Simulation summary

Boltzmann equation in r2SCAN run on Na2SrP4O12 (P4/nbm) finished: share of the lattice thermal conductivity that is tunnelling between modes at 300 K by the Boltzmann equation in r2SCAN = 19 %, mean lattice thermal conductivity at 300 K by the Boltzmann equation in r2SCAN = 2.06 W/(m K), ratio of the lattice thermal conductivity in r2SCAN at 300 K in the best direction to that in the worst = 1.1, lattice thermal conductivity in r2SCAN at 300 K in the worst direction = 1.99 W/(m K), mean width of the phonons, as a share of their frequency, in r2SCAN at 300 K = 3.5 %
DFT-r2SCAN run on rutile-type zinc fluoride finished: share of the lattice thermal conductivity that is tunnelling between modes at 300 K by the Boltzmann equation in r2SCAN = 5 %, ratio of the best direction's lattice thermal conductivity to the worst's at 300 K by the Boltzmann equation in r2SCAN = 1.32, lattice thermal conductivity in its worst direction at 300 K by the Boltzmann equation in r2SCAN = 7.02 W/(m K), mean width of the phonons, as a share of their frequency, at 300 K by the Boltzmann equation in r2SCAN = 3.2 %, lattice thermal conductivity in its best direction at 300 K by the Boltzmann equation in r2SCAN = 9.26 W/(m K), free path beyond which half of the heat is carried at 300 K by the Boltzmann equation in r2SCAN = 12.1 nm
DFT-r2SCAN run on LaSiP3 (P2_1/c) finished: share of the lattice thermal conductivity that is tunnelling between modes at 300 K by the Boltzmann equation in r2SCAN = 3 %, ratio of the lattice thermal conductivity in r2SCAN at 300 K in the best direction to that in the worst = 1.4, lattice thermal conductivity in r2SCAN at 300 K in the worst direction = 3.44 W/(m K), mean width of the phonons, as a share of their frequency, in r2SCAN at 300 K = 1.1 %, lattice thermal conductivity in its best direction at 300 K by the Boltzmann equation in r2SCAN = 4.85 W/(m K), free path beyond which half of the heat is carried at 300 K by the Boltzmann equation in r2SCAN = 54.5 nm
Boltzmann equation in r2SCAN run on barium praseodymium zinc sulfide (BaPr2ZnS5) (I4/mcm) finished: share of the lattice thermal conductivity that is tunnelling between modes at 300 K by the Boltzmann equation in r2SCAN = 19 %, mean lattice thermal conductivity at 300 K by the Boltzmann equation in r2SCAN = 1.38 W/(m K), ratio of the lattice thermal conductivity in r2SCAN at 300 K in the best direction to that in the worst = 1.0, lattice thermal conductivity in r2SCAN at 300 K in the worst direction = 1.35 W/(m K), mean width of the phonons, as a share of their frequency, in r2SCAN at 300 K = 3.7 %
Boltzmann equation in r2SCAN run on strontium yttrium rhodium oxide (Sr3YRhO6) (R-3c) finished: share of the lattice thermal conductivity that is tunnelling between modes at 300 K by the Boltzmann equation in r2SCAN = 8 %, mean lattice thermal conductivity in r2SCAN at 300 K = 6 W/(m K), ratio of the best direction's lattice thermal conductivity to the worst's at 300 K by the Boltzmann equation in r2SCAN = 1.79, lattice thermal conductivity in its worst direction at 300 K by the Boltzmann equation in r2SCAN = 4.74 W/(m K), mean width of the phonons, as a share of their frequency, at 300 K by the Boltzmann equation in r2SCAN = 1.6 %
DFT-r2SCAN run on marcasite-type osmium diphosphide (Pnnm) finished: share of the lattice thermal conductivity that is tunnelling between modes at 300 K by the Boltzmann equation in r2SCAN = 0.0 %, ratio of the lattice thermal conductivity in r2SCAN at 300 K in the best direction to that in the worst = 1.1, lattice thermal conductivity in r2SCAN at 300 K in the worst direction = 37.71 W/(m K), mean width of the phonons, as a share of their frequency, in r2SCAN at 300 K = 0.5 %, lattice thermal conductivity in its best direction at 300 K by the Boltzmann equation in r2SCAN = 40.40 W/(m K), free path beyond which half of the heat is carried at 300 K by the Boltzmann equation in r2SCAN = 172.7 nm
DFT-r2SCAN run on Ra2IBrF2 (P4/nmm) finished: share of the lattice thermal conductivity that is tunnelling between modes at 300 K by the Boltzmann equation in r2SCAN = 8 %, ratio of the best direction's lattice thermal conductivity to the worst's at 300 K by the Boltzmann equation in r2SCAN = 2.21, lattice thermal conductivity in its worst direction at 300 K by the Boltzmann equation in r2SCAN = 0.71 W/(m K), mean width of the phonons, as a share of their frequency, at 300 K by the Boltzmann equation in r2SCAN = 2.8 %, lattice thermal conductivity in its best direction at 300 K by the Boltzmann equation in r2SCAN = 1.56 W/(m K), free path beyond which half of the heat is carried at 300 K by the Boltzmann equation in r2SCAN = 10.1 nm
DFT-r2SCAN run on sodium orthoantimonate (P2/c) finished: share of the lattice thermal conductivity that is tunnelling between modes at 300 K by the Boltzmann equation in r2SCAN = 11 %, ratio of the best direction's lattice thermal conductivity to the worst's at 300 K by the Boltzmann equation in r2SCAN = 1.55, lattice thermal conductivity in its worst direction at 300 K by the Boltzmann equation in r2SCAN = 2.67 W/(m K), mean width of the phonons, as a share of their frequency, in r2SCAN at 300 K = 2.9 %, lattice thermal conductivity in its best direction at 300 K by the Boltzmann equation in r2SCAN = 4.15 W/(m K), free path beyond which half of the heat is carried at 300 K by the Boltzmann equation in r2SCAN = 21.7 nm
DFT-r2SCAN run on technetium phosphide (TcP3) (Pnma) finished: share of the lattice thermal conductivity that is tunnelling between modes at 300 K by the Boltzmann equation in r2SCAN = 1 %, ratio of the lattice thermal conductivity in r2SCAN at 300 K in the best direction to that in the worst = 1.6, lattice thermal conductivity in r2SCAN at 300 K in the worst direction = 20.83 W/(m K), mean width of the phonons, as a share of their frequency, in r2SCAN at 300 K = 0.4 %, lattice thermal conductivity in its best direction at 300 K by the Boltzmann equation in r2SCAN = 33.73 W/(m K), free path beyond which half of the heat is carried at 300 K by the Boltzmann equation in r2SCAN = 81.4 nm
DFT-r2SCAN run on PbMg(CO3)2 (R-3) finished: share of the lattice thermal conductivity that is tunnelling between modes at 300 K by the Boltzmann equation in r2SCAN = 17 %, ratio of the best direction's lattice thermal conductivity to the worst's at 300 K by the Boltzmann equation in r2SCAN = 1.28, lattice thermal conductivity in its worst direction at 300 K by the Boltzmann equation in r2SCAN = 1.93 W/(m K), mean width of the phonons, as a share of their frequency, at 300 K by the Boltzmann equation in r2SCAN = 4.4 %, lattice thermal conductivity in its best direction at 300 K by the Boltzmann equation in r2SCAN = 2.48 W/(m K), free path beyond which half of the heat is carried at 300 K by the Boltzmann equation in r2SCAN = 10.7 nm
Boltzmann equation in r2SCAN run on lithium nitridotungstate (P4_2/nmc) finished: share of the lattice thermal conductivity that is tunnelling between modes at 300 K by the Boltzmann equation in r2SCAN = 6 %, mean lattice thermal conductivity in r2SCAN at 300 K = 9.3 W/(m K), ratio of the best direction's lattice thermal conductivity to the worst's at 300 K by the Boltzmann equation in r2SCAN = 1.01, lattice thermal conductivity in its worst direction at 300 K by the Boltzmann equation in r2SCAN = 9.24 W/(m K), mean width of the phonons, as a share of their frequency, at 300 K by the Boltzmann equation in r2SCAN = 1.6 %
DFT-r2SCAN run on Ruddlesden-Popper strontium orthotitanate finished: share of the lattice thermal conductivity that is tunnelling between modes at 300 K by the Boltzmann equation in r2SCAN = 8 %, ratio of the best direction's lattice thermal conductivity to the worst's at 300 K by the Boltzmann equation in r2SCAN = 1.29, lattice thermal conductivity in its worst direction at 300 K by the Boltzmann equation in r2SCAN = 5.04 W/(m K), mean width of the phonons, as a share of their frequency, at 300 K by the Boltzmann equation in r2SCAN = 3.6 %, lattice thermal conductivity in its best direction at 300 K by the Boltzmann equation in r2SCAN = 6.53 W/(m K), free path beyond which half of the heat is carried at 300 K by the Boltzmann equation in r2SCAN = 11.6 nm
DFT-r2SCAN run on ZnO2 (Pa-3) finished: share of the lattice thermal conductivity that is tunnelling between modes at 300 K by the Boltzmann equation in r2SCAN = 3 %, ratio of the best direction's lattice thermal conductivity to the worst's at 300 K by the Boltzmann equation in r2SCAN = 1.00, lattice thermal conductivity in its worst direction at 300 K by the Boltzmann equation in r2SCAN = 12.86 W/(m K), mean width of the phonons, as a share of their frequency, in r2SCAN at 300 K = 2.3 %, lattice thermal conductivity in its best direction at 300 K by the Boltzmann equation in r2SCAN = 12.86 W/(m K), free path beyond which half of the heat is carried at 300 K by the Boltzmann equation in r2SCAN = 51.8 nm
Boltzmann equation in r2SCAN run on beryllium tungsten nitride (Be3WN4) (I-42m) finished: share of the lattice thermal conductivity that is tunnelling between modes at 300 K by the Boltzmann equation in r2SCAN = 0.0 %, mean lattice thermal conductivity in r2SCAN at 300 K = 53.7 W/(m K), ratio of the best direction's lattice thermal conductivity to the worst's at 300 K by the Boltzmann equation in r2SCAN = 1.03, lattice thermal conductivity in its worst direction at 300 K by the Boltzmann equation in r2SCAN = 52.58 W/(m K), mean width of the phonons, as a share of their frequency, at 300 K by the Boltzmann equation in r2SCAN = 0.4 %
DFT-r2SCAN run on LiCePO (P4/nmm) finished: share of the lattice thermal conductivity that is tunnelling between modes at 300 K by the Boltzmann equation in r2SCAN = 3 %, ratio of the lattice thermal conductivity in r2SCAN at 300 K in the best direction to that in the worst = 3.8, share of the heat-carrying phonons' scattering that is by four-phonon collisions at 300 K by the Boltzmann equation in r2SCAN = 5 %
Boltzmann equation in r2SCAN run on Na2Be2AsP (Pmmn) finished: share of the lattice thermal conductivity that is tunnelling between modes at 300 K by the Boltzmann equation in r2SCAN = 1 %, mean lattice thermal conductivity at 300 K by the Boltzmann equation in r2SCAN = 8.87 W/(m K), ratio of the lattice thermal conductivity in r2SCAN at 300 K in the best direction to that in the worst = 5.2, lattice thermal conductivity in r2SCAN at 300 K in the worst direction = 2.76 W/(m K), mean width of the phonons, as a share of their frequency, in r2SCAN at 300 K = 1.0 %
Boltzmann equation in r2SCAN run on CaSO4 (P6222) finished: share of the lattice thermal conductivity that is tunnelling between modes at 300 K by the Boltzmann equation in r2SCAN = 16 %, mean lattice thermal conductivity in r2SCAN at 300 K = 2.71 W/(m K), ratio of the best direction's lattice thermal conductivity to the worst's at 300 K by the Boltzmann equation in r2SCAN = 1.51, lattice thermal conductivity in its worst direction at 300 K by the Boltzmann equation in r2SCAN = 2.32 W/(m K), mean width of the phonons, as a share of their frequency, at 300 K by the Boltzmann equation in r2SCAN = 3.0 %; vs observed: CaSO4 (anhydrite, Cmcm): thermal conductivity = 5.15 W/(m K) (273 K)
Boltzmann equation in r2SCAN run on Ruddlesden-Popper Ba2ZrO4 (I4/mmm) finished: share of the lattice thermal conductivity that is tunnelling between modes at 300 K by the Boltzmann equation in r2SCAN = 8 %, mean lattice thermal conductivity in r2SCAN at 300 K = 3.62 W/(m K), ratio of the best direction's lattice thermal conductivity to the worst's at 300 K by the Boltzmann equation in r2SCAN = 1.32, lattice thermal conductivity in its worst direction at 300 K by the Boltzmann equation in r2SCAN = 2.99 W/(m K), mean width of the phonons, as a share of their frequency, at 300 K by the Boltzmann equation in r2SCAN = 4.5 %
DFT-r2SCAN run on delafossite YCuO2 (R-3m) finished: share of the lattice thermal conductivity that is tunnelling between modes at 300 K by the Boltzmann equation in r2SCAN = 0.0 %, ratio of the best direction's lattice thermal conductivity to the worst's at 300 K by the Boltzmann equation in r2SCAN = 1.39, lattice thermal conductivity in its worst direction at 300 K by the Boltzmann equation in r2SCAN = 17.91 W/(m K), mean width of the phonons, as a share of their frequency, at 300 K by the Boltzmann equation in r2SCAN = 1.8 %, lattice thermal conductivity in its best direction at 300 K by the Boltzmann equation in r2SCAN = 24.94 W/(m K), free path beyond which half of the heat is carried at 300 K by the Boltzmann equation in r2SCAN = 133.8 nm
Boltzmann equation in r2SCAN run on erbium indium oxide (ErInO3) (P6_3cm) finished: share of the lattice thermal conductivity that is tunnelling between modes at 300 K by the Boltzmann equation in r2SCAN = 5 %, mean lattice thermal conductivity in r2SCAN at 300 K = 10.6 W/(m K), ratio of the best direction's lattice thermal conductivity to the worst's at 300 K by the Boltzmann equation in r2SCAN = 1.15, lattice thermal conductivity in its worst direction at 300 K by the Boltzmann equation in r2SCAN = 10.11 W/(m K), mean width of the phonons, as a share of their frequency, in r2SCAN at 300 K = 1.9 %
Boltzmann equation in r2SCAN run on spinel MgRh2O4 finished: share of the lattice thermal conductivity that is tunnelling between modes at 300 K by the Boltzmann equation in r2SCAN = 1 %, mean lattice thermal conductivity at 300 K by the Boltzmann equation in r2SCAN = 55.59 W/(m K), ratio of the best direction's lattice thermal conductivity to the worst's at 300 K by the Boltzmann equation in r2SCAN = 1.00, lattice thermal conductivity in r2SCAN at 300 K in the worst direction = 55.60 W/(m K), mean width of the phonons, as a share of their frequency, at 300 K by the Boltzmann equation in r2SCAN = 0.5 %
DFT-r2SCAN run on strontium gallium nitride (Sr3GaN3) (P6_3/m) finished: share of the lattice thermal conductivity that is tunnelling between modes at 300 K by the Boltzmann equation in r2SCAN = 4 %, ratio of the best direction's lattice thermal conductivity to the worst's at 300 K by the Boltzmann equation in r2SCAN = 1.52, lattice thermal conductivity in its worst direction at 300 K by the Boltzmann equation in r2SCAN = 4.43 W/(m K), mean width of the phonons, as a share of their frequency, at 300 K by the Boltzmann equation in r2SCAN = 2.2 %, lattice thermal conductivity in its best direction at 300 K by the Boltzmann equation in r2SCAN = 6.74 W/(m K), free path beyond which half of the heat is carried at 300 K by the Boltzmann equation in r2SCAN = 46.5 nm
Boltzmann equation in r2SCAN run on lutetium palladium oxide (Lu2PdO4) (Cmce) finished: share of the lattice thermal conductivity that is tunnelling between modes at 300 K by the Boltzmann equation in r2SCAN = 3 %, mean lattice thermal conductivity in r2SCAN at 300 K = 14.4 W/(m K), ratio of the best direction's lattice thermal conductivity to the worst's at 300 K by the Boltzmann equation in r2SCAN = 2.35, lattice thermal conductivity in its worst direction at 300 K by the Boltzmann equation in r2SCAN = 8.00 W/(m K), mean width of the phonons, as a share of their frequency, at 300 K by the Boltzmann equation in r2SCAN = 1.4 %